formula & symmetry & functional & volume [Å³/atom] \\
\hline
PdLi2S2 & Immm & DFT-r2SCAN & 18 \\
NbRuGaO6 & P42nm & DFT-r2SCAN & 11 \\